Simulation summary

- CH3 adsorbed on Ni-terminated δ-Ni2Si(100) (axes b < a < c) precovered with 2.9 PF3 per nm², supercell area of 1.05 nm²: r²SCAN+rVV10//rev-vdW-DF2 (remark: the same calculation in rev-vdW-DF2 missed its lab check on clean surfaces) surface binding energy of the adsorbate, E_b (negative if bound) -2.28 eV, coverage-induced change in adsorption energy from the clean surface (positive if weaker) -0.13 eV
- monoclinic HfO2 (P21/c), Os on Hf's site, charge +3, spin 1/2, about C1 symmetry, nucleus: Hf with 7 O at 2.03 to 2.27 Å, 3.46 Å from the atom with the most spin: HSE N↑ − N↓ in the atom's Voronoi cell 0.005 electrons, spin-up minus spin-down p occupation in the atom's PAW sphere 0.001 electrons, d-projected spin magnetization within the atom's PAW sphere 0.003 electrons
- gas-phase dissociative ionization e⁻ + PtCl2(tmeda) → PtCl2⁺ + tmeda + 2 e⁻, tmeda: tetramethylethylenediamine: ωB97M-V//ωB97X-D3(BJ) (remark: not checked against measurements) thermochemical threshold E_th(0 K) 13.98 eV
- bare bixbyite Y2O3(111), reaction Y* + Hdmae(g) → Y(dmae)* + H* (on O) (dmae = 2-dimethylaminoethoxide) at a top Y atom (originally bonded to 5 O), 1.94 nm² cell: HSE06-D3(BJ)//r²SCAN+rVV10 (remark: not checked against measurements; a state may be metastable) reaction energy for uptake of the ligand -3.00 eV